Calculated properties

(2×2) phase of fcc-site O on Ir(111) at 1/4 ML coverage, surface O atom (bonded to Ir, and to P of the adsorbate; 0.9 Å above the adsorbate-free surface's top heavy atom) beside reacted PCl3 (split into Cl2P (on Ir and O) and Cl (on Ir)), areal coverage of 0.98 per square nanometer
functional: r2SCAN+rVV10
remark: other products may be lower
interatomic distance between bonded O and Ir atoms: 2.16 Å
O(surface)-P(adsorbate) bond distance: 1.53 Å